DFT results

With r2SCAN shifted to the HSE06 gap, we obtain for K7Ta(SO4)6 in R-3, No. 148 a refractive index at 589 nm (across c) of 1.57 and a refractive index at 589 nm (along c) of 1.58.